Relaxed structures from a DFT study of CH3CCH adsorbed on Al-terminated Ni2Al3(10-11)

They can include metastable forms and reference structures, such as a clean host or a free molecule. Learned potentials proposed many of the starting structures, and made any amorphous part.

A slab (Al60C3H4Ni30), relaxed in rev-vdW-DF2 with the first 50 atoms held:
97
Lattice="11.7163 0 0 -5.5533 10.3166 0 0 0 25" pbc="T T F"
Al 5.361 1.13 6
Al 1.908 3.193 6
Al -1.546 5.256 6
Al 6.716 7.32 6
Al 3.262 9.383 6
Al 2.685 0.572 6.107
Al 8.154 1.882 6.054
Al -0.769 2.635 6.107
Al 4.7 3.946 6.054
Al 7.493 4.698 6.107
Al 1.246 6.009 6.054
Al 4.039 6.762 6.107
Al -2.208 8.072 6.054
Al 0.585 8.825 6.107
Al 6.055 10.136 6.054
Ni 9.837 0.777 7.418
Ni 6.383 2.841 7.418
Ni 2.929 4.904 7.418
Ni -0.524 6.967 7.418
Ni -3.978 9.031 7.418
Ni 7.162 0.221 7.528
Ni 3.708 2.284 7.528
Ni 0.254 4.348 7.528
Ni -3.2 6.411 7.528
Ni 5.063 8.474 7.528
Al 2.598 0.427 8.839
Al -0.856 2.49 8.839
Al 7.407 4.553 8.839
Al 3.953 6.617 8.839
Al 0.499 8.68 8.839
Al 5.391 1.179 8.892
Al 8.184 1.932 8.946
Al 1.937 3.243 8.892
Al 4.73 3.995 8.946
Al -1.517 5.306 8.892
Al 1.276 6.059 8.946
Al 6.746 7.369 8.892
Al -2.178 8.122 8.946
Al 3.292 9.433 8.892
Al 6.085 10.185 8.946
Ni 7.074 0.074 10.257
Ni 3.62 2.138 10.257
Ni 0.166 4.201 10.257
Ni -3.287 6.264 10.257
Ni 4.975 8.328 10.257
Ni 0.945 1.582 10.366
Ni 9.207 3.645 10.366
Ni 5.753 5.708 10.366
Ni 2.299 7.771 10.366
Ni -1.155 9.835 10.366
Al 8.103 1.793 11.629
Al 4.644 3.849 11.62
Al 1.207 5.932 11.648
Al -2.278 7.993 11.649
Al 2.601 0.429 11.712
Al -0.839 2.524 11.689
Al 7.421 4.57 11.691
Al 0.519 8.7 11.72
Al 5.985 10.034 11.691
Al 5.411 1.21 11.759
Al 1.957 3.278 11.761
Al -1.488 5.359 11.754
Al 3.986 6.671 11.76
Al 6.758 7.393 11.823
Al 3.31 9.471 11.808
Ni 5.637 5.478 13.127
Ni 9.893 0.915 13.186
Ni 0.844 1.424 13.175
Ni 6.444 2.888 13.235
Ni 9.094 3.496 13.15
Ni 2.963 4.95 13.249
Ni -1.256 9.642 13.186
Ni -0.49 7.059 13.265
Ni 2.231 7.585 13.251
Ni -3.982 9.118 13.307
Al 8.054 1.655 14.415
Al 4.555 3.64 14.394
Al 7.488 4.731 14.442
Al -1.608 5.267 14.447
Al 1.065 5.734 14.419
Al -2.391 7.846 14.436
Al 2.735 0.622 14.465
Al 5.404 1.073 14.453
Al -0.76 2.716 14.45
Al 1.892 3.165 14.477
Al 0.63 8.847 14.491
Al 3.271 9.422 14.545
Al 4.022 6.614 14.587
Al 6.68 7.254 14.562
Al 5.961 10.093 14.6
C 4.792 9.038 15.844
C 5.169 7.595 15.926
H 4.595 9.541 16.812
H 5.641 5.958 17.313
C 5.381 7.03 17.323
H 6.195 7.562 17.849
H 4.471 7.151 17.94

A slab (Al60C3H4Ni30), relaxed in rev-vdW-DF2 with the first 50 atoms held:
97
Lattice="11.7163 0 0 -5.5533 10.3166 0 0 0 25" pbc="T T F"
Al 5.361 1.13 6
Al 1.908 3.193 6
Al -1.546 5.256 6
Al 6.716 7.32 6
Al 3.262 9.383 6
Al 2.685 0.572 6.107
Al 8.154 1.882 6.054
Al -0.769 2.635 6.107
Al 4.7 3.946 6.054
Al 7.493 4.698 6.107
Al 1.246 6.009 6.054
Al 4.039 6.762 6.107
Al -2.208 8.072 6.054
Al 0.585 8.825 6.107
Al 6.055 10.136 6.054
Ni 9.837 0.777 7.418
Ni 6.383 2.841 7.418
Ni 2.929 4.904 7.418
Ni -0.524 6.967 7.418
Ni -3.978 9.031 7.418
Ni 7.162 0.221 7.528
Ni 3.708 2.284 7.528
Ni 0.254 4.348 7.528
Ni -3.2 6.411 7.528
Ni 5.063 8.474 7.528
Al 2.598 0.427 8.839
Al -0.856 2.49 8.839
Al 7.407 4.553 8.839
Al 3.953 6.617 8.839
Al 0.499 8.68 8.839
Al 5.391 1.179 8.892
Al 8.184 1.932 8.946
Al 1.937 3.243 8.892
Al 4.73 3.995 8.946
Al -1.517 5.306 8.892
Al 1.276 6.059 8.946
Al 6.746 7.369 8.892
Al -2.178 8.122 8.946
Al 3.292 9.433 8.892
Al 6.085 10.185 8.946
Ni 7.074 0.074 10.257
Ni 3.62 2.138 10.257
Ni 0.166 4.201 10.257
Ni -3.287 6.264 10.257
Ni 4.975 8.328 10.257
Ni 0.945 1.582 10.366
Ni 9.207 3.645 10.366
Ni 5.753 5.708 10.366
Ni 2.299 7.771 10.366
Ni -1.155 9.835 10.366
Al 4.648 3.885 11.646
Al -2.234 7.995 11.648
Al 2.622 0.422 11.718
Al 8.087 1.817 11.653
Al -0.829 2.536 11.718
Al 1.976 3.273 11.749
Al 7.391 4.571 11.717
Al 1.185 5.906 11.661
Al 3.338 9.513 11.671
Al 6.027 10.043 11.655
Al 5.393 1.236 11.784
Al -1.507 5.354 11.756
Al 4.01 6.663 11.766
Al 6.794 7.397 11.786
Al 0.512 8.75 11.764
Ni 2.212 7.623 13.023
Ni 9.899 0.879 13.201
Ni 0.851 1.412 13.195
Ni 9.099 3.48 13.202
Ni 2.957 4.976 13.206
Ni -0.466 7.027 13.225
Ni 6.439 2.924 13.295
Ni -3.934 9.117 13.298
Ni -1.242 9.579 13.347
Ni 5.564 5.51 13.355
Al 3.28 9.373 14.288
Al 2.794 0.741 14.428
Al 8.053 1.641 14.45
Al 1.785 3.272 14.439
Al 4.443 3.536 14.379
Al 7.592 4.884 14.426
Al -1.414 5.185 14.445
Al -2.451 7.649 14.379
Al 5.492 0.995 14.483
Al -0.777 2.623 14.511
Al 6.51 7.381 14.483
Al 5.905 9.955 14.461
Al 1.209 5.931 14.57
Al 3.809 6.741 14.703
Al 0.689 8.65 14.679
C 2.434 6.728 16.26
C 1.277 7.496 16.314
H 2.626 6.087 17.143
H -0.675 7.388 17.268
C 0.393 7.477 17.535
H 0.496 8.441 18.064
H 0.648 6.669 18.242
